First-principles data

- AlCo3 in #225: r2SCAN Fermi-level DOS projected onto Co 3d orbitals (per eV per Co atom) 0.81, Fermi-level DOS projected onto Al 3p orbitals (per eV per Al atom) 0.23